Computed values

When NaCdO2H in Cmcm, no. 63 is calculated with r2SCAN+rVV10, averaged at 300 K, the avg. m_h* is 0.76 m0.